Crystal; Space group; System; measured; Functional; Remark; ΔH_f [eV atom⁻¹]
ZrSn3S4Se4; #164; -; -; r²SCAN+D3(BJ); -; -0.82
ordered NbS1.5Se0.5; #187; -; -; PBE+D3(BJ); -; -1.08
SnCd2Se3; #164; -; -; SevenNet-0 (machine-learned potential); -; -0.48
La2FeTiS6; Fm-3m; -; -; DFT-PBEsol; -; -1.43
NbZrSr2O6; #123; -; -; DFT-PBEsol; -; -3.12
ordered Sn0.125Si0.875C; #160; -; -; PBEsol+D3(BJ); doubtful: it includes the strain energy of another functional's geometry; -0.07
VTiSi2; #47; -; -; PET-MAD-S 1.6 (machine-learned potential); -; -0.41
titanium(IV) oxide (TiO2); #154; -; TiO2 (phase not stated): formation enthalpy = -945.4 kJ/mol, or -3.266 eV/atom; MACE-MPA-0+D3(BJ) (machine-learned potential); -; -3.09
FeLi2Te2; #115; -; -; DFT-PBE; not the ground state; -0.48
Zn2MgS3; #156; -; -; DFT-PBEsol; -; -1.00
YAlN2; P3m1; -; -; DFT (LDA); doubtful: it includes the strain energy of another functional's geometry; -1.60
lithium cobalt(II) phosphate (LiCoPO4); #82; -; -; DFT-PBEsol; -; -1.92
Pt2ZrSe6; #164; -; -; rev-vdW-DF2; -; -0.71
ordered Mn3Al0.5Ga0.5C; #225; ferromagnetically ordered; -; optB88-vdW; doubtful: it includes the strain energy of another functional's geometry; -0.18
EuPd4Bi12; Im-3; -; -; PBE+U; -; -0.26
NiFe2B3; #63; -; -; DFT-PBE; -; -0.34